Computed values

A B–Mg defect pair (BAl–MgAl) in Al1 N1 (charge +1, spin 1, about Cs symmetry, nucleus: B with 3 N at 1.48 to 1.53 Å, part of the defect, 2.76 Å from the atom with the most spin) was studied in DFT-HSE06 (remark: in a test radical the isotropic part was over 25% off the all-electron value), where its isotropic ¹¹B hyperfine coupling a equals 0.11 MHz and its axial ¹¹B hyperfine coupling b (A∥ = a + 2b) equals 0.29 MHz.
Vacancy-mediated migration of Hf in trigonal N1 Ta2 (P-31m, trigonal) (on Ta's site, paired with a vacancy of Ta) was studied in RPBE on r2SCAN geometries (remark: the same calculation in r2SCAN missed its lab check), where its activation energy of diffusion at a fixed vacancy concentration equals 3.47 eV.
A K substitutional on Ti in titanium(IV) carbide (No. 225) was studied in RPBE on r2SCAN geometries (remark: not checked against measurements), where its solution energy (against bulk K and bulk Ti) equals 11.54 eV.
Within HSE06-D3(BJ)//r2SCAN+rVV10, the reaction N-H* + SiHMe(OEt)2 → N-SiHMe(OEt)* + EtOH (first ligand exchange) on β-Si3N4(0001) functionalized with 6.0 NH2 and 6.0 NH per square nanometer (1.50 nm² cell) (remark: r2SCAN+rVV10 missed its lab check on barriers; a higher saddle may lie on the way) is found to have an activation barrier (from the adsorbed state) of 1.32 eV, a transition-state energy (relative to the separated reactants) of 0.54 eV, a reverse barrier (from the adsorbed products) of 0.77 eV and an overall barrier (largest rise from any state to a later one, desorption included) of 1.32 eV.
An Al–P defect pair (AlSi–PSi) in zircon-type HfSiO4 (charge +1, spin 1/2, about Cs symmetry, nucleus: P with 4 O at 1.54 Å, part of the defect, 5.23 Å from the atom with the most spin) was studied in DFT-HSE06 (remark: the isotropic part lacks core polarization), where its isotropic ³¹P hyperfine coupling a equals -0.04 MHz and its axial ³¹P hyperfine coupling b (A∥ = a + 2b) equals 0.21 MHz.
A surface O atom (bonded to H and Si, and to Mn of the adsorbate; level with the adsorbate-free surface's top heavy atom) beside the adsorbed product of the step O-Mn(EtCp)* + H2O → O-Mn(OH)* + EtCpH (earlier: Mn(EtCp)2 binds at O-H and loses EtCp as EtCpH) on hydroxylated α-cristobalite SiO2(101) (single silanols, 4.9 OH/nm²) (coverage 0.61 per nm²) was studied in HSE06 ΔSCF on r2SCAN+rVV10 geometries (remark: its lab check passed, but had no case like this; the product may have lower forms), where its core-level O 1s binding energy (from the vacuum level of the adsorbate-free surface, calibrated to one measured line) equals 539.65 eV and its core-level O 1s binding-energy shift (relative to the substrate's own line) equals 1.70 eV.
Within optB88-vdW//rev-vdW-DF2, atomic oxygen on Ir(211) at a preadsorbed hfac coverage of 1.6 nm⁻² (1.82 nm² cell, hfac: hexafluoroacetylacetonate) (remark: the same calculation in rev-vdW-DF2 missed its lab check on clean surfaces) is found to have a formation energy (against H2O(g) and H2(g)) of 0.03 eV.
InAlP2 (P-4m2) with C on 6.25% of the Al sites (6.8×10²⁰ cm⁻³) (ordered alloy, periodic array of neutral dopants, at the undoped r2SCAN lattice, site symmetry m, no spin-orbit coupling) was studied in DFT-r2SCAN (remark: not checked against measurements; another form is close in energy, and other methods may prefer it), where its theoretical mean energy of the majority-spin C p level in the gap (above the valence band edge) equals 0.33 eV, its theoretical bottom of the majority-spin C p level in the gap (above the valence band edge) equals 0.26 eV, its theoretical top of the majority-spin C p level in the gap (above the valence band edge) equals 0.42 eV, its filling of the majority-spin C p level in the gap equals 100 % and its share on C of the majority-spin C p level in the gap equals 29 %.